Sb2SeCl in R-3m was studied in r2SCAN+rVV10, where its E_f equals -0.44 eV/atom.
BaCuP in P63/mmc was studied in r2SCAN+rVV10, where its E_f equals -0.90 eV/atom.
hexagonal Y2SnC in P63/mmc was studied in r2SCAN+rVV10, where its E_f equals -0.69 eV/atom.
trigonal Rb2ThCl6 in P-3m1 was studied in r2SCAN+rVV10, where its E_f equals -2.50 eV/atom.